DFT results

Q: What does r2SCAN+rVV10 give for the reaction Si-O + HF → Si-F + H-O of one molecule with one Si-O bond in amorphous SiO2 of ordinary density, built by bond switching (at one 1.62 Å bond picked as typical, with the attacked Si bonded to 4 O, and the leaving O to 2 Si at an angle of 157° to the bond, at the transition state) (remark: the glass is a bond-switching model)?
A: The imaginary-mode wavenumber with the rest of the host held rigid is 314 cm⁻¹, the distance of the departing oxygen atom from the attacked silicon atom is 1.79 Å, the distance between the attacked Si and the F of the molecule is 1.90 Å, the separation between the incoming molecule's F and the transferred H is 1.30 Å and the leaving O–transferred H separation is 1.10 Å.

Q: What does r2SCAN+rVV10 give for the reaction Si-C + H2 → Si-H + H-C of one molecule with one Si-C bond in a-SiBCN (8 at.% H, Si28B24N54C8H10 supercell) (at one 1.9 Å bond picked as typical, with the attacked Si bonded to 2 N and 2 C, and the leaving C to 2 B and 2 Si at angles of 95°, 115° and 130° to the bond, at the transition state) (remark: the glass is a bond-switching model; other bonds change too)?
A: The imaginary-mode wavenumber with the rest of the host held rigid is 1174 cm⁻¹, the distance of the departing carbon atom from the attacked silicon atom is 2.27 Å, the internuclear distance r between the target silicon and the molecule's hydrogen atom that attacks it is 1.61 Å, the interatomic distance between the reacting molecule's attacking H and the migrating H is 0.96 Å and the leaving C–transferred H separation is 1.45 Å.

Task: estimate the r2SCAN+rVV10 result for the reaction Si-H + HF → Si-F + H2 of one molecule with one Si-H bond in hydrogenated amorphous silicon nitride (SiN:H) with 20% H (modelled as Si44N62H26) (at one 1.47 Å bond picked as typical, with the attacked Si bonded to H at 1.47, N at 1.74, N at 1.75 and N at 1.77 Å, and the leaving H to 1 Si, at the transition state) (remark: the glass is a bond-switching model).
Answer: imaginary-mode wavenumber with the rest of the host held rigid 573 cm⁻¹, distance of the departing hydrogen atom from the attacked silicon atom 1.72 Å, distance between the attacked Si and the F of the molecule 2.18 Å, separation between the incoming molecule's F and the transferred H 1.35 Å and distance between the leaving H and the transferred H 0.85 Å

Task: estimate the r2SCAN+rVV10 result for the reaction Si-O + HF → Si-F + H-O of one molecule with one Si-O bond in organosilicate glass (SiCOH) with two methyl groups to three Si (modelled as Si27C18O45H54) (at one 1.61 Å bond picked as typical, with the attacked Si bonded to 4 O, and the leaving O to 2 Si at an angle of 145° to the bond, at the transition state) (remark: the glass is a bond-switching model; the highest of 2 saddles).
Answer: imaginary-mode wavenumber with the rest of the host held rigid 196 cm⁻¹, distance of the departing oxygen atom from the attacked silicon atom 1.79 Å, distance between the attacked Si and the F of the molecule 1.93 Å, separation between the incoming molecule's F and the transferred H 1.34 Å and leaving O–transferred H separation 1.07 Å

Q: What does r2SCAN+rVV10 give for the reaction Si-CH3 + H2O → Si-OH + CH4 of one molecule with one Si-CH3 bond in Si36N22C28H54 model of a-SiCN:H at 39 at% H (at one 1.86 Å bond picked as typical, with the attacked Si bonded to 2 N and 2 C, and the leaving C to 3 H and 1 Si at angles of 110°, 110° and 113° to the bond, at the transition state) (remark: the glass is a bond-switching model)?
A: The imaginary-mode wavenumber with the rest of the host held rigid is 800 cm⁻¹, the distance of the departing carbon atom from the attacked silicon atom is 2.25 Å, the distance between the attacked Si and the O of the molecule is 1.87 Å, the separation between the incoming molecule's O and the transferred H is 1.07 Å and the leaving C–transferred H separation is 1.59 Å.

Q: What does r2SCAN+rVV10 give for the reaction Si-O + H2O → Si-OH + H-O of one molecule with one Si-O bond in glassy Hf2Si2O5N2 (at one 1.59 Å bond picked as typical, with the attacked Si bonded to 4 O, and the leaving O to 1 Si and 1 Hf at an angle of 129° to the bond, at the transition state) (remark: a learned potential made the glass; the attacked bond doesn't fully break)?
A: The imaginary-mode wavenumber with the rest of the host held rigid is 849 cm⁻¹, the distance of the departing oxygen atom from the attacked silicon atom is 1.72 Å, the distance between the attacked Si and the O of the molecule is 1.87 Å, the separation between the incoming molecule's O and the transferred H is 1.27 Å and the leaving O–transferred H separation is 1.15 Å.

Task: estimate the r2SCAN+rVV10 result for the reaction Si-N + NH3 → Si-NH2 + H-N of one molecule with one Si-N bond in Si46N32C26H28 model of a-SiCN:H at 21 at% H (at one 1.86 Å bond picked as typical, with the attacked Si bonded to 2 N and 2 C, and the leaving N to 3 Si at angles of 117° and 128° to the bond, at the transition state) (remark: the glass is a bond-switching model; a higher saddle may lie on the way).
Answer: imaginary-mode wavenumber with the rest of the host held rigid 36 cm⁻¹, distance of the departing nitrogen atom from the attacked silicon atom 2.71 Å, distance between the attacked Si and the N of the molecule 2.10 Å, separation between the incoming molecule's N and the transferred H 1.03 Å and leaving N–transferred H separation 1.63 Å